{"formula": "GdPd2Ga3", "sg": "P6/mmm", "case": "(10-10) surface", "xc": "learned potential, on a structure that it relaxed and DFT didn't", "adsorption energy of C by a learned potential, which relaxed the structure [eV]": 2.40, "adsorption energy of CH3 by a learned potential, which relaxed the structure [eV]": 0.35, "adsorption energy of C less that of CH3 by a learned potential, which relaxed the structure [eV]": 2.06}
{"formula": "Mo5As4(110) surface", "sg": "I4/m", "xc": "PET-MAD, on a structure that it relaxed and DFT didn't", "adsorption energy of C by a learned potential, which relaxed the structure [eV]": 1.82, "adsorption energy of O by a learned potential, which relaxed the structure [eV]": -0.32, "adsorption energy of C less that of O by a learned potential, which relaxed the structure [eV]": 2.14}
{"formula": "NdRh2Ge2(001) surface", "sg": "I4/mmm", "xc": "PET-MAD, on a structure that it relaxed and DFT didn't", "adsorption energy of C by a learned potential, which relaxed the structure [eV]": 4.07, "adsorption energy of CH3 by a learned potential, which relaxed the structure [eV]": 0.46, "adsorption energy of C less that of CH3 by a learned potential, which relaxed the structure [eV]": 3.61}
{"formula": "LaIr2As2(100) surface", "sg": "P4/nmm", "xc": "learned potential, on a structure that it relaxed and DFT didn't", "adsorption energy of C by a learned potential, which relaxed the structure [eV]": 2.57, "adsorption energy of CH3 by a learned potential, which relaxed the structure [eV]": 0.11, "adsorption energy of C less that of CH3 by a learned potential, which relaxed the structure [eV]": 2.46}
{"formula": "Pd6InPo2(001) surface", "sg": "P4mm", "xc": "PET-MAD, on a structure that it relaxed and DFT didn't", "adsorption energy of C by a learned potential, which relaxed the structure [eV]": 2.99, "adsorption energy of CO by a learned potential, which relaxed the structure [eV]": -0.95, "adsorption energy of C less that of CO by a learned potential, which relaxed the structure [eV]": 3.94}
{"formula": "LaIrZnAs2", "sg": "P4/nmm", "case": "(001) surface", "xc": "learned potential, on a structure that it relaxed and DFT didn't", "adsorption energy of C by a learned potential, which relaxed the structure [eV]": 4.63, "adsorption energy of CH3 by a learned potential, which relaxed the structure [eV]": 0.82, "adsorption energy of C less that of CH3 by a learned potential, which relaxed the structure [eV]": 3.80}